Computed values

splitting of CH$_3$CCHCC* into co-products CH$_3$CCH* and C2* on the (321) face of molybdenum by RPBE//rev-vdW-DF2 (remark: not checked against measurements) -> reaction energy E$_{rxn}$, non-interacting separate adsorbates -0.66 eV